- Cd2PbBr6, isolated sheet: r²SCAN (remark: doubtful: the cell and its end members may not have kept one structure) energy of mixing from PbBr2 and CdBr2 as such sheets 8.517 meV/atom